DFT results

r²SCAN+rVV10 run on a-Si3N4 with 4.3 NH2/nm² and 4.3 NH/nm², reaction [C6H4N3]* + HfCl4 → Cl* + [C6H4N3]HfCl3 at a full inhibitor layer of benzotriazole (bound by benzotriazole + NH2* → C6H4N3* + NH3; 3.4 per nm²), in-plane cell area 1.16 nm² (remark: not checked against measurements; its edge-sharing tetrahedra may be unusually reactive; one patch of a glass that a learned potential made; the slab has a lower form) finished: ΔE_TS (vs. separated reactants) = 1.25 eV, reaction barrier from the adsorbed state = 1.90 eV, final-state energy with products adsorbed, relative to reactants at infinite separation = -0.24 eV, ΔE_r for non-interacting reactants going to non-interacting products = 0.28 eV
r²SCAN ΔSCF on HSE06 geometries run on a-Al2O3 on (-201)-oriented β-Ga2O3, O atom (bonded to 3 Ga at 1.83 to 1.95 Å; 6.0 Å into the β-Ga2O3 from the interface) in a stack (remark: atoms' shifts narrowly missed their lab check; one small model of the interface; the glass has partly ordered) finished: E_B(O 1s) − mean E_B(O 1s, β-Ga2O3 interior) = -0.11 eV
ωB97X-D3(BJ) run on gaseous WOCl3⁺, singlet, cation of: trichlorooxotungsten finished: Hirshfeld charge on W = 0.84 e, Hirshfeld charge on O = -0.16 e, Hirshfeld charge on each Cl atom = 0.11 e
r²SCAN+rVV10 run on bare TiN(100), reaction SiH(NMe2)3 → SiH(NMe2)2* + NMe2* (dissociative adsorption), 1.16 nm² cell (remark: not checked against measurements; its electronic state is in doubt) finished: ΔE_ads before reaction (negative if bound) = -1.38 eV, reaction energy relative to the separated reactants = -1.25 eV, product energy referenced to the separated reactants, at the energetically preferred site found = -1.48 eV